First-principles data

crystal	system	functional	remark	energy change on moving the solute from a substitutional site in bulk Cu to the segregation site [eV]
Ag solute at the Σ13 (320)/[001] symmetrical tilt grain boundary of fcc Cu	substituting for Cu 2.7 Å from the boundary plane, one solute atom per 0.69 nm²	DFT-r2SCAN	this method missed its lab check	-0.17
interfacial Mg in the Cu(111)/bcc-Ta(110) coincidence-lattice supercell	substituting on the most open Cu site, one solute atom per 0.78 nm², matched at 14:10 surface cells, rotated by 10.2°, Ta strained by 3.1% and -2.7%	DFT-r2SCAN	not checked against measurements; an idealized interface, with no sites tried inside the Ta	0.07